Computed values

rev-vdW-DF2 run on Mo2SSeTe2 (R3m, no. 160) (remark: doubtful: it includes the strain energy of another functional's geometry) finished: formation energy = -0.5 eV per atom
PET-MAD-S 1.6 (machine-learned potential) run on CuGaTeS (Cc, no. 9) finished: formation energy = -0.5 eV per atom